According to r2SCAN meta-GGA, an O atom (bonded to 1 In and 2 Ga; 3.95 Å from the defect) at an O vacancy (charge +2; the missing O was bonded to 2 In and 2 Zn; nearest metals Zn at 1.6 Å, Zn at 1.9 Å, In at 2.5 Å, In at 2.6 Å and Ga at 3.0 Å) in amorphous InGaZnO4 (cooled at 270 K/ps) (remark: such values missed their lab check; a learned potential made the glass; includes a lasting rearrangement of the glass) has a quadrupole coupling C_Q of ¹⁷O of 3.95 MHz and a field-gradient asymmetry η of 0.82. According to HSE06 on r2SCAN geometries, an O atom (bonded to 1 In and 2 Ga at 1.86 to 2.08 Å) in amorphous In-Ga-Zn oxide (In:Ga:Zn = 2:1:1) (defect-free, quenched sample 5) (remark: such values missed their lab check; a learned potential made the glass) has a quadrupole coupling C_Q of ¹⁷O of 4.97 MHz.